Task: estimate the r2SCAN result for the N_P–S_P pair in cubic GaP (charge +1, Cs symmetry, local vibrational mode: the 3rd highest of 3).
Answer: harmonic ¹⁴N → ¹⁵N isotope shift for the defect N atom -13.8 1/cm

Task: estimate the r2SCAN result for the Cl_Se–Li_Zn pair in zinc-blende ZnSe (space group F-43m) (charge 0, C3v symmetry, local vibrational mode: the 2nd highest of 2).
Answer: harmonic frequency shift on replacing the defect's ⁷Li with ⁶Li 23.3 1/cm

Q: What does r2SCAN give for the B_Ga–Nᵢ pair in wurtzite GaN (space group P6₃mc) (charge -1, Cs symmetry, local vibrational mode: the 5th highest of 10) (remark: may lie within the host's longitudinal optical band)?
A: The harmonic vibrational frequency shift on substituting ¹⁰B for the defect's ¹¹B is 3.4 1/cm and the harmonic ¹⁴N → ¹⁵N isotope shift for the defect N atom is -1.8 1/cm.

Q: What does r2SCAN give for the B_Si–O_C pair in 3C-SiC (3C polytype, charge +1, C3v symmetry, local vibrational mode: the only one, mostly of atoms other than the defect's B and O, 2-fold degenerate, in a phonon gap) (remark: its lab check passed, but had no case like this)?
A: The harmonic vibrational frequency shift on substituting ¹⁰B for the defect's ¹¹B is 1.7 1/cm.

Task: estimate the r2SCAN result for the C_Ge–V_Ge pair in diamond-cubic Ge (space group Fd-3m) (at the measured lattice, charge -2, C3v symmetry, local vibrational mode: the only one, 2-fold degenerate).
Answer: change in harmonic wavenumber when the defect's carbon-12 atom is replaced by carbon-13 -23.3 1/cm

Q: What does r2SCAN give for the Si_La–Hᵢ pair in A-type La₂O₃ (charge 0, Cs symmetry, local vibrational mode: the 2nd highest of 7)?
A: The H→D isotope shift of the defect's harmonic vibrational frequency is -245.0 1/cm, the harmonic H/D frequency ratio with the defect's H replaced by D is 1.366, the isotopic shift Δν in the harmonic approximation (³⁰Si relative to ²⁸Si at the Si atom of the defect) is -1.0 1/cm and the ¹⁶O → ¹⁸O isotope shift of the harmonic frequency for an O atom 1.65 Å from the defect Si atom is -1.3 1/cm.

Task: estimate the r2SCAN result for O on As's site next to Si on Al's site in zinc-blende AlAs (space group F-43m) (charge 0, C3v symmetry, local vibrational mode: the highest of 8, 2-fold degenerate).
Answer: isotopic shift in harmonic frequency when the defect's ¹⁶O is replaced by ¹⁸O -21.0 1/cm

Task: estimate the r2SCAN result for the B_Si–Oᵢ pair in zinc-blende SiGe (an ordered alloy, charge -1, C1 but nearly Cs symmetry, local vibrational mode: the 2nd highest of 6, mainly a stretch of Ge-B) (remark: the structure may be metastable in r2SCAN).
Answer: harmonic vibrational frequency shift on substituting ¹⁰B for the defect's ¹¹B 26.5 1/cm

Q: What does r2SCAN give for the N_O–V_Y pair in cubic Y₂O₃ (charge 0, C1 symmetry, local vibrational mode: the only one, mainly a stretch of O-N) (remark: its lab check passed, but had no case like this)?
A: The harmonic ¹⁴N → ¹⁵N isotope shift for the defect N atom is -26.3 1/cm and the ¹⁶O → ¹⁸O isotope shift of the harmonic frequency for an O atom 1.26 Å from the defect N atom is -36.5 1/cm.

Task: estimate the r2SCAN result for N on O's site next to Y on Zr's site in HfZrO4 (space group Pc) (polar orthorhombic phase, Hf and Zr in alternate (001) planes, charge +3, at a 3-fold site of O, C1 symmetry, local vibrational mode: the 2nd highest of 2, mainly a stretch of O-N) (remark: its lab check passed, but had no case like this).
Answer: harmonic ¹⁴N → ¹⁵N isotope shift for the defect N atom -20.4 1/cm and ¹⁶O → ¹⁸O isotope shift of the harmonic frequency for an O atom 1.36 Å from the defect N atom -15.9 1/cm

Q: What does r2SCAN give for the C_O–Ga_Zr pair in monoclinic ZrO₂ (space group P2₁/c) (charge +2, at a 3-fold site of O, C1 symmetry, local vibrational mode: the highest of 2) (remark: its lab check passed, but had no case like this)?
A: The change in harmonic wavenumber when the defect's carbon-12 atom is replaced by carbon-13 is -29.9 1/cm and the ¹⁶O → ¹⁸O isotope shift of the harmonic frequency for an O atom 1.34 Å from the defect C atom is -13.9 1/cm.

Task: estimate the r2SCAN result for the V_W–Hᵢ pair in 2H-WSe₂ (2H polytype, at the measured lattice, charge -2, Cs but nearly C2v symmetry, local vibrational mode: the 3rd highest of 3, a bend or wag of H across its bonds to W and W).
Answer: H→D isotope shift of the defect's harmonic vibrational frequency -239.6 1/cm and harmonic H/D frequency ratio with the defect's H replaced by D 1.410

Task: estimate the r2SCAN result for interstitial Li in zinc-blende GaAs (space group F-43m) (charge +1, Td symmetry, local vibrational mode: the only one, 3-fold degenerate).
Answer: harmonic frequency shift on replacing the defect's ⁷Li with ⁶Li 26.5 1/cm

Task: estimate the r2SCAN result for N on S's site in 2H-MoS2 (space group P63/mmc) (2H polytype, at the measured lattice, charge -1, C3v symmetry, local vibrational mode: the 2nd highest of 3, 2-fold degenerate).
Answer: harmonic ¹⁴N → ¹⁵N isotope shift for the defect N atom -17.0 1/cm

Task: estimate the r2SCAN result for the Cl_Te–Hᵢ pair in zinc-blende CdTe (charge 0, Cs symmetry, local vibrational mode: the 2nd highest of 4, a bend or wag of H across its bonds to Cd and Cd).
Answer: H→D isotope shift of the defect's harmonic vibrational frequency -181.9 1/cm and harmonic H/D frequency ratio with the defect's H replaced by D 1.398

Task: estimate the r2SCAN result for the Si_Al–Oᵢ pair in α-Al₂O₃ (charge -1, C1 symmetry, local vibrational mode: the 2nd highest of 2, mostly of atoms other than the defect's Si and O) (remark: its lab check passed, but had no case like this).
Answer: isotopic shift Δν in the harmonic approximation (³⁰Si relative to ²⁸Si at the Si atom of the defect) -1.0 1/cm and harmonic isotopic shift on replacing a nearby ¹⁶O with ¹⁸O -23.6 1/cm

Q: What does r2SCAN give for the N_O–Si_Al pair in rhombohedral perovskite LaAlO₃ (charge +4, C1 symmetry, local vibrational mode: the 3rd highest of 5 found about its light atoms, shared by the defect's N and Si) (remark: its lab check passed, but had no case like this)?
A: The isotopic shift Δν in the harmonic approximation (³⁰Si relative to ²⁸Si at the Si atom of the defect) is -9.9 1/cm and the harmonic ¹⁴N → ¹⁵N isotope shift for the defect N atom is -10.2 1/cm.

Task: estimate the r2SCAN result for Ga on In's site next to Si on In's site in bixbyite In2O3 (space group Ia-3) (charge +1, C1 symmetry, local vibrational mode: the 2nd highest of 4 found about its light atoms, mainly a stretch of O-Si) (remark: its lab check passed, but had no case like this).
Answer: isotopic shift Δν in the harmonic approximation (³⁰Si relative to ²⁸Si at the Si atom of the defect) -7.6 1/cm

Task: estimate the r2SCAN result for the Cu_Zn–Si_Zn pair in wurtzite ZnO (space group P6₃mc) (charge +1, C1 symmetry, local vibrational mode: the 3rd highest of 6) (remark: its lab check passed, but had no case like this).
Answer: isotopic shift Δν in the harmonic approximation (³⁰Si relative to ²⁸Si at the Si atom of the defect) -11.7 1/cm

Task: estimate the r2SCAN result for the N_O–N_O pair in polar orthorhombic HfO₂ (space group Pca2₁) (charge +1, at a 3-fold site of O, C1 symmetry, local vibrational mode: the only one, mainly a stretch of N-N) (remark: its lab check passed, but had no case like this).
Answer: harmonic isotopic shift on replacing both ¹⁴N atoms of the defect with ¹⁵N -36.4 1/cm

Task: estimate the r2SCAN result for Si on Ga's site next to interstitial O in beta-Ga2O3 (space group C2/m) (charge +1, at a 4-fold site of Ga and a 3-fold site of O, Cs symmetry, local vibrational mode: the 5th highest of 5, mainly a stretch of Si-O) (remark: its lab check passed, but had no case like this; may lie within the host's longitudinal optical band).
Answer: isotopic shift Δν in the harmonic approximation (³⁰Si relative to ²⁸Si at the Si atom of the defect) -1.2 1/cm and isotopic shift in harmonic frequency when the defect's ¹⁶O is replaced by ¹⁸O -13.0 1/cm

Task: estimate the r2SCAN result for B on Al's site next to interstitial N in wurtzite AlN (space group P63mc) (charge +3, Cs symmetry, local vibrational mode: the 3rd highest of 5, shared by the defect's N and B) (remark: the structure may be metastable in r2SCAN).
Answer: harmonic ¹⁴N → ¹⁵N isotope shift for the defect N atom -20.9 1/cm, harmonic vibrational frequency shift on substituting ¹⁰B for the defect's ¹¹B 9.2 1/cm and ¹⁴N → ¹⁵N isotope shift of the harmonic frequency for an N atom 1.30 Å from the defect N atom -7.6 1/cm

Q: What does r2SCAN give for the B_Mg–Sc_Mg pair in rock-salt MgO (charge +2, Cs symmetry, local vibrational mode: the 2nd highest of 4) (remark: its lab check passed, but had no case like this)?
A: The harmonic vibrational frequency shift on substituting ¹⁰B for the defect's ¹¹B is 41.6 1/cm and the ¹⁶O → ¹⁸O isotope shift of the harmonic frequency for an O atom 1.41 Å from the defect B atom is -8.5 1/cm.

Q: What does r2SCAN give for the Al_Si–Al_Si pair in sinoite (Si₂N₂O) (charge 0, C1 symmetry, local vibrational mode: the highest of 2, mainly a stretch of N-Al, in a phonon gap) (remark: its lab check passed, but had no case like this; a nearby empty level may soften the modes too much)?
A: The change in harmonic vibrational frequency upon ¹⁵N labeling of one ¹⁴N located 1.85 Å from the Al of the defect is -18.0 1/cm.